Crystal; Symmetry; Case; Theory; Result; experiment
rhombohedral hafnium lead carbide (Hf4Pb2C3); R-3m, rhombohedral; -; DFT (r2SCAN); "ρ 12.53 g/cm3; decomposition energy ΔEd (compound minus competing phases) 20 meV atom⁻¹; cohesive energy per atom 6.80 eV/atom; density of states at the Fermi level 0.23 per eV per atom"; -
Ca3Sc8In3S16; R-3m; -; r2SCAN+rVV10; heat of formation -1.98 eV/atom; -
Fe2O3; C2/m; -; r2SCAN+U; "maximum local magnetic moment 3.91 μ_B; saturation magnetic polarisation Js 0.00 T; E(lowest non-FM order) − E(FM) -255 meV per magnetic atom"; "Fe2O3 (maghemite): saturation magnetisation = 0.535 T; Fe2O3 (α, R-3c): ordered moment = 4.9 μB (for Fe)"
monoclinic Co4GeP3; Pm, monoclinic; -; hybrid DFT (HSE06); calculated E_gap 0.00 eV; -
tenorite (copper(II) oxide); -; (111)-oriented surface; r2SCAN+U+rVV10; surface energy 1.26 J m-2; -
Pd2Sc2Se3; R-3m; -; DFT (r2SCAN); total magnetic moment per atom 0.00 μB/atom; -
rhombohedral potassium niobium oxide (KNbO2); R3m, rhombohedral; -; hybrid DFT (HSE06); calculated E_gap 2.00 eV; -
tetragonal samarium iron silicide (SmFe2Si2); I4/mmm, tetragonal; (103)-oriented surface, NM calculation; DFT-PBEsol; WF 4.09 eV; -
orthorhombic cesium strontium bromide (Cs2SrBr4); Cmce, orthorhombic; (010)-oriented surface; DFT (r2SCAN); ionisation energy 6.38 eV; -
Ca2ZnTiO5; Pnma; -; r2SCAN+rVV10; calculated E_gap 2.14 eV; -
orthorhombic K4(SO4)Te; Pmc2_1, orthorhombic; -; hybrid DFT (HSE06); total magnetic moment per atom 0.00 μB/atom; -
triclinic Li6Bi8O22(O2); P-1, triclinic; -; r2SCAN+rVV10; "G-modulus 34 GPa; Young's modulus of elasticity 88 GPa"; -
tetragonal Cs-Sc-Pt-Sn compound CsSc3Pt2Sn; I4/mmm, tetragonal; -; DFT (r2SCAN); "ρ 7.01 g/cm3; decomposition energy ΔEd (compound minus competing phases) 85 meV atom⁻¹; cohesive energy per atom 4.80 eV/atom; density of states at the Fermi level 0.54 per eV per atom"; -
hexagonal Zr4InAl3C5Bi2; P-6m2, hexagonal; (0001)-oriented surface; DFT (r2SCAN); surface energy 0.18 J m-2; -
orthorhombic CrO(PO4); Pnma, orthorhombic; -; DFT (r2SCAN); total magnetic moment per atom 0.00 μB/atom; -
InHf3S6; P-31m; -; DFT (r2SCAN); atomic volume 26.5 Å³ per atom; -
hexagonal Pd-In-Al compound Pd2InAl; P6_3/mmc, hexagonal; -; DFT (r2SCAN); bulk modulus K 135 GPa; -
monazite-type lanthanum orthoarsenate; P2_1/c, monoclinic; -; hybrid DFT (HSE06); calculated E_gap 6.35 eV; -
monoclinic cadmium gallium sulfide (CdGa4S7); C2, monoclinic; -; DFT (r2SCAN); heat of formation -0.82 eV/atom; -
hexagonal Zr5As3O; P6_3/mcm, hexagonal; -; DFT (r2SCAN); "ρ 7.52 g/cm3; decomposition energy ΔEd (compound minus competing phases) 96 meV atom⁻¹; cohesive energy per atom 5.96 eV/atom; density of states at the Fermi level 0.42 per eV per atom"; -
orthorhombic Hf-Re-Os-Ag compound Hf12Re3Os6Ag5; Cmmm, orthorhombic; -; DFT (r2SCAN); atomic volume 17.6 Å³ per atom; -
tetragonal yttrium platinum arsenide (YPt5As); P4/mmm, tetragonal; -; DFT (r2SCAN); heat of formation -0.78 eV/atom; -
monoclinic gadolinium iridium telluride (Gd3IrTe2); P2_1/m, monoclinic; -; r2SCAN+rVV10; heat of formation -1.33 eV/atom; -
ReOs3Ir3; P63/m; (12-31) surface; DFT (r2SCAN); surface energy 3.37 J m-2; -